Simulation summary

The (100) surface of HgZn4Se4Te (Imm2) (6.3 Å film) was studied in SevenNet-l3i5 (machine-learned potential), where its surface energy σ equals 0.29 J m⁻². A (11-20) slab of YTeCl (P63mc) (8.5 Å thick layer) was studied in rSCAN, where its CBM depth below vacuum equals 3.48 eV. A neutral Sb interstitial (Sb(i)) in GaBSb2 (P-4m2) (32-atom supercell, referenced to the pure elements) was studied in SevenNet-0+D3(BJ) (machine-learned potential), where its energy of formation equals 2.44 eV. Within MACE-MPA-0+D3(BJ) (machine-learned potential), a neutral Sn-site vacancy (V(Sn)) (site 2 of 3) in tin zinc oxide Sn3ZnO4 (P-1) (32-atom supercell, referenced to the pure elements) (remark: doubtful: it relaxed to a cell whose proportions differ from the given one's by over 8%) is found to have an energy of formation of 2.34 eV. Within GGA-PBEsol, a (10-11) slab of Li6TeO6 (R-3) (15.0 Å thick layer) is found to have an IP of 4.93 eV. Within GGA-PBEsol, the (311) surface of Rh (Fm-3m) (8.0 Å film) is found to have an average nearest-neighbor distance of 2.608 angstrom, a film thickness measured between the outermost atomic centers of 6.585 angstrom and a min. internuclear distance of 2.596 angstrom. Within PBE0@PBE, a neutral S interstitial (S(i)) in W2Mo2SSe7 (P3m1) (36-site supercell) is found to have a calculated widest band gap in the vicinity of the Fermi level of 1.425 eV and a calculated gap between the highest occupied and lowest unoccupied levels of 1.425 eV. Within SevenNet-l3i5 (machine-learned potential), a (001) slab of zirconium oxide ZrO2 (Pnma) (14.5 Å thick layer) is found to have a surface energy σ of 0.70 J m⁻². In experiments on ZrO2 (amorphous), the mean surface energy is 0.5 J/m² (surface in air, drop solution calorimetry). Mg5Zn2O7 (C2/m) was studied in HSE06@PBE, where its calculated direct band gap equals 5.341 eV. Within GGA-PBEsol, a (11-20) slab of Sn2CGe (P3m1) (3.9 Å thick layer) is found to have an IP of 4.13 eV. Within r²SCAN, a (010) slab of nickel telluride Ni3Te2 (P21/m) (5.7 Å thick layer) (remark: doubtful: it includes the strain energy of another functional's geometry) is found to have a surface energy σ of 0.78 J m⁻². Within PET-OMat-S (machine-learned potential), the V-W compound VW3 (Fm-3m) is found to have an atomic volume of 15.5 Å3/atom. Within HSE06@PBE, Mo4SSe7 (P3m1) is found to have a calculated widest band gap in the vicinity of the Fermi level of 1.137 eV and a calculated gap between the highest occupied and lowest unoccupied levels of 1.137 eV. Within GGA-PBE, the zirconium tin nitride Zr3Sn3N8 (R-3m) is found to have a formation enthalpy of -0.55 eV atom⁻¹. A (110) slab of Co-Ni-Al compound CoNi2Al3 (P4/mmm) (8.0 Å thick layer) was studied in PET-OMAD-S (machine-learned potential), where its surface energy σ equals 1.88 J m⁻². the Co-Pt-Pd-Ni compound Co2PtPdNi8 (Pm) was studied in revPBE (remark: doubtful: it includes the strain energy of another functional's geometry), where its formation enthalpy equals 0.01 eV atom⁻¹.